DFT results

Q: What does mBEEF give for a neutral Cd interstitial in orthorhombic ordered CdS0.875Se0.125 (space group Pmm2) (32-atom cell, from the pure elements) (remark: doubtful: it includes the strain energy of another functional's geometry)?
A: The ΔEf is 3.2 eV.

Q: What does optB88-vdW give for a neutral Pt interstitial in La3RhPt2Sn3 (space group P31m) (27-atom cell, from the pure elements) (remark: doubtful: it includes the strain energy of another functional's geometry)?
A: The ΔEf is 2.4 eV.

Q: What does PET-OMat-S+D3(BJ) (machine-learned potential) give for a neutral Ti vacancy in Ti2Cl3Br3 (space group P-62m) (24-atom cell, from the pure elements)?
A: The ΔEf is 2.7 eV.

Task: estimate the WC result for a neutral Si vacancy (site 1 of 3) in Si7C (space group I-42m) (32-atom cell, Si-rich) (remark: doubtful: it includes the strain energy of another functional's geometry).
Answer: ΔEf 3.3 eV

Q: What does DFT-PBEsol give for a neutral Au vacancy in trigonal Hf3IrAu2Al3 (space group P31m) (27-atom cell, from the pure elements)?
A: The ΔEf is 3.2 eV.

Q: What does DFT-HSE06 give for a neutral La-on-Ga antisite (4-fold site) in La2Au4Ga3Si (space group P-4m2) (30-atom cell, from the pure elements) (remark: doubtful: it includes the strain energy of another functional's geometry)?
A: The ΔEf is 1.0 eV.

Task: estimate the DFT-r2SCAN result for a neutral Ga-on-As antisite (site 4 of 5) in In7GaP3As5 (space group P1) (32-atom cell, from the pure elements).
Answer: ΔEf 2.1 eV

Task: estimate the HSE06+D3(BJ) result for a neutral S vacancy (site 4 of 6) in Sn2S3Te (space group P3m1) (48-atom cell, from the pure elements) (remark: doubtful: it includes the strain energy of another functional's geometry).
Answer: ΔEf 2.1 eV

Task: estimate the DFT-HSE06 result for neutral H in an interstitial position in orthorhombic CaZn (space group Cmcm) (24-atom cell, Ca-rich) (remark: doubtful: it includes the strain energy of another functional's geometry).
Answer: ΔEf -0.3 eV

Q: What does DFT-PBEsol give for a neutral Cu vacancy in tetragonal Pd2CuIn (space group P4/mmm) (32-atom cell, from the pure elements)?
A: The ΔEf is 1.0 eV.

Q: What does DFT-HSE06 give for neutral H in an interstitial position in monoclinic ordered Hf1.5Zr0.5N (space group C2/m) (36-atom cell, from the pure elements) (remark: doubtful: it includes the strain energy of another functional's geometry)?
A: The ΔEf is -1.2 eV.

Q: What does SevenNet-0 (machine-learned potential) give for a neutral Zn vacancy (5-fold site) in Ba2CuZn3Sn4 (space group P-4m2) (30-atom cell, from the pure elements)?
A: The ΔEf is 0.5 eV.

Task: estimate the PET-OMat-S (machine-learned potential) result for a neutral Al-on-Hf antisite in Hf2NbAl (space group P4/mmm) (32-atom cell, from the pure elements).
Answer: ΔEf 0.0 eV

Task: estimate the r²SCAN+SOC result for a neutral C vacancy (site 1 of 3) in rhombohedral Nb2Ti3C5 (space group R-3m) (40-atom cell, from the pure elements) (remark: doubtful: it includes the strain energy of another functional's geometry).
Answer: ΔEf 1.0 eV

Q: What does rev-vdW-DF2 give for a neutral Rh-on-Al antisite defect in tetragonal Ti2RhPtCu2Al2 (space group P-4m2) (32-atom cell, from the pure elements) (remark: doubtful: it includes the strain energy of another functional's geometry)?
A: The ΔEf is 1.3 eV.

Q: What does r²SCAN+rVV10 give for a neutral Pt-on-Ni antisite defect (site 1 of 3) in rhombohedral PtNi3O6 (space group R3) (40-atom cell, from the pure elements) (remark: doubtful: it includes the strain energy of another functional's geometry)?
A: The ΔEf is 1.5 eV.